First-principles data

Within r2SCAN, Y2TiTaSi2 (P-4m2) is found to have a largest local spin moment inside an integration sphere of 0.16 μB.